Cu4Se4Ti (space group P-42m); r2SCAN; total magnetic moment per atom 0.0 μ_B/atom
Be2InF7 (space group C2/m); r2SCAN; total magnetic moment per atom 0.0 μ_B/atom
As4CaFe4Li (space group P4/mmm); r2SCAN; total magnetic moment per atom 0.0 μ_B/atom
CoFO3Sr2 (space group Fmm2); r²SCAN+U; total magnetic moment per atom 0.0 μ_B/atom
ClF7Sn2 (space group P4mm); r²SCAN+rVV10; total magnetic moment per atom 0.0 μ_B/atom
Na2PdTe2 (space group Immm); HSE06; total magnetic moment per atom 0.0 μ_B/atom
YCd2As (space group P4/mmm); r2SCAN; total magnetic moment per atom 0.0 μ_B/atom
Ba4CoO5 (space group R-3m); r²SCAN+U; total magnetic moment per atom 0.0 μ_B/atom
Na2Os2O9 (space group R-3); r2SCAN; total magnetic moment per atom 0.0 μ_B/atom
DyNi4P2 (space group P42/mnm); PBE (remark: 4f moments left out); total magnetic moment per atom 0.0 μ_B/atom
N2ScTi (space group Fd-3m); r2SCAN; total magnetic moment per atom 0.0 μ_B/atom
CuKMn3Se4 (space group Cmme); r2SCAN; total magnetic moment per atom 0.0 μ_B/atom
KFe4Se4 (space group Amm2); r²SCAN+rVV10; total magnetic moment per atom 0.0 μ_B/atom
CrFe2GaO6 (space group Pc); r²SCAN+U; total magnetic moment per atom 0.0 μ_B/atom
CuPS (space group Imm2); HSEsol; total magnetic moment per atom 0.0 μ_B/atom
Ir2P2Pm (space group P4/nmm); r2SCAN (remark: 4f moments left out); total magnetic moment per atom 0.0 μ_B/atom
Li2S (space group P4/nmm); HSE06; total magnetic moment per atom 0.0 μ_B/atom
H2Mn3O6 (space group C2); r²SCAN+U; total magnetic moment per atom 1.0 μ_B/atom
O7WZr2 (space group P-1); PBE; total magnetic moment per atom 0.0 μ_B/atom
CMo2NdSi (space group Cmcm); PBE (remark: 4f moments left out); total magnetic moment per atom 0.0 μ_B/atom
AcCdInO4 (space group Pnma); r2SCAN; total magnetic moment per atom 0.0 μ_B/atom
Br2Mn (space group Pnnm); r²SCAN+rVV10; total magnetic moment per atom 0.0 μ_B/atom
AuNbTa2 (space group Ama2); r2SCAN; total magnetic moment per atom 0.0 μ_B/atom
Cl6FeZr (space group C2/c); r²SCAN+U+rVV10 (remark: the magnetic order is undecided); total magnetic moment per atom 0.0 μ_B/atom